Within rSCAN, a substitutional Ag impurity at the Rh site (Ag_Rh) in CeCo4B4-type YRh4B4 (Ag doping level: 12.5%) is found to have a DOS within ~0.4 eV of EF of 0.369 states/eV per atom.
Within HSE06+D3(BJ), a substitutional vanadium impurity at the Ti site in TiGeSe6 (P-1, triclinic) (1/4 substitution) is found to have a substitution energy of 1.15 eV.
Within PBEsol, a substitutional Ni impurity at the Mn site (Ni_Mn) in Hf2Mn3Fe (R-3m, rhombohedral) (1/12 substitution) is found to have a substitution energy of 0.03 eV.
Within PBEsol, TaW6 (I4/mmm, tetragonal) is found to have a C33 of 507.9 GPa, a C44 of 135.1 GPa, a polycrystalline Poisson's ratio ν (Hill average) of 0.297, a longitudinal wave speed cL in a polycrystal of 5.091 km/s, a transverse acoustic velocity vT in polycrystalline form of 2.736 km/s and a ΘD (elastic) of 361.5 K.
Ni9Ga2As (P4/mmm) was studied in optPBE-vdW, where its DOS within ~0.4 eV of EF equals 0.890 states/eV per atom, its spin polarisation in the vicinity of the Fermi level equals -9.40 % and its largest single-site spin moment (m_max) equals 0.138 Bohr magnetons.
Within r2SCAN, a neutral vacancy on the Co sublattice (V_Co) in FeCoAs4 (P2/m, monoclinic) (relative to the pure elements, supercell of 24 atoms) (remark: doubtful: it includes the strain energy of another functional's geometry) is found to have a formation enthalpy of 2.47 eV.
A substitutional Hg impurity at the Na site (Hg_Na) in Fr2NaTlCl6 (Fm-3m, cubic) (1/4 substitution) was studied in r2SCAN+D4, where its substitution energy equals 3.14 eV.
A sheet of HfZr4Se10 (C2/m) (1 layer) was studied in HSE06+D3, where its calculated Eg^dir equals 1.274 eV.
Within HSE06, a substitutional Mn impurity at the Pt site (Mn_Pt) in PtAuCuIn (I-4m2, tetragonal) (1/8 substitution) is found to have a DOS within ~0.4 eV of EF of 0.268 states/eV per atom, a spin polarisation in the vicinity of the Fermi level of -5.14 %, a net spin magnetisation per cell of 4.104 Bohr magnetons and a largest single-site spin moment (m_max) of 4.401 Bohr magnetons.
Within mBEEF, neutral antisite Se on the Sn sublattice (Se_Sn) (3-fold site) in Sn2Ge2SeTe3 (R3m, rhombohedral) (relative to the pure elements, supercell of 32 atoms) (remark: doubtful: it includes the strain energy of another functional's geometry) is found to have a formation enthalpy of 1.47 eV.
A substitutional Ni impurity at the Si site (Ni_Si) (site 1 of 2) in 4H-silicon carbide (P63mc, hexagonal) (Ni doping level: 6.25%) was studied in r2SCAN, where its length of lattice vector a equals 3.081 Å, its c-axis length equals 10.09 Å, its average distance from the dopant site to its 4 nearest neighbors equals 1.952 Å and its atomic volume change ΔΩ/Ω0 equals 0.405 %.
Within r2SCAN, Sc3Ir2Cu (110) (P4/mmm, tetragonal) (slab thickness = 8.9 Å) is found to have a vacuum work function of 3.90 eV.
Within SevenNet-l3i5 (machine-learned potential), a substitutional N impurity at the O site (N_O) in CsK4CuO2Se (P4/mmm, tetragonal) (1/8 substitution) is found to have a substitution energy of 4.29 eV.
Within r2SCAN+D3(BJ)-ATM, N substituting for O in NaBa3BiO6 (R-3c) (1 in 24) is found to have a net spin magnetisation per cell of 1 Bohr magnetons and a largest single-site spin moment (m_max) of 0.778 Bohr magnetons.
Within PBEsol, Pd6Cu2Ge (10-10) (P-62m, hexagonal) (slab thickness = 6.3 Å) is found to have an E_surf of 1.68 J m⁻².
A freestanding sheet of Pd3V2S8 (P-3m1, trigonal) (3-layer stack) was studied in rVV10, where its E_vac − E_VBM equals 6.61 eV.